We ran DFT (PBE) on a sheet of ZrNBr and found that its ionization potential is 6.33 eV.
When a sheet of Hf2SnS6 (C2/m) (2 layers) is calculated with PW91, the ionization potential is 6.59 eV.
When the (0001) alpha-quartz-type CO2 surface (4.6 Å film) is calculated with HSE06@PBE, the ionization potential is 10.65 eV.
When the (010) MgSnO2 surface (#11) (7.0 Å film) is calculated with DFT (LDA), the ionization potential is 4.88 eV.
When the (11-20) surface of HgMgSeTe (R3m) (6.7 Å film) is calculated with r2SCAN+D4, the ionization potential is 5.60 eV.
When the (001) surface plane of galena (PbS) (9.0 Å film) is calculated with HSEsol, the ionization potential is 4.89 eV. Experiment gives PbS (Fm-3m) an ionisation energy of 5 eV (photoemission threshold).
When a (001)-cut slab of YN (about 15 Å thick) is calculated with SCAN, the ionization potential is 3.36 eV.
We ran DFT (PBE) on the (010) surface of SnSiO4 (Cmmm) (6.5 Å film) and found that its ionization potential is 7.50 eV.
When a two-dimensional (2D) nanosheet of GeSb2Se2Te2 (#160) (2 layers) is calculated with hybrid DFT (HSE06) (remark: doubtful: the step to a band edge, which was taken from another method's bands, may not hold here), the ionization potential is 4.78 eV.
We ran hybrid DFT (HSE06) on a two-dimensional (2D) nanosheet of Pb3SnI8 and found that its ionization potential is 6.41 eV.
We ran PBE+D3(BJ) on a two-dimensional (2D) nanosheet of ordered In0.5Ga0.5Se (#160) (2 layers) (remark: doubtful) and found that its ionization potential is 5.37 eV.
When a two-dimensional (2D) nanosheet of SnSe2 is calculated with DFT (LDA), the ionization potential is 6.21 eV.